1. LiHAt [C2/m]: r2SCAN+rVV10 calculated least direct gap 4.59 eV, calculated band gap with spin-orbit coupling 3.67 eV, calculated least direct gap with spin-orbit coupling 3.72 eV
2. KHIBr [Pm]: r2SCAN+rVV10 calculated least direct gap 4.40 eV, calculated band gap with spin-orbit coupling 4.13 eV
3. MnP$_2$O$_7$ [P6$_3$/m]: HSE06 calculated least direct gap 3.80 eV
4. YTa$_3$Se$_6$ [P6$_3$22]: HSE06 calculated least direct gap 1.25 eV, calculated band gap with spin-orbit coupling 0.64 eV, calculated least direct gap with spin-orbit coupling 0.95 eV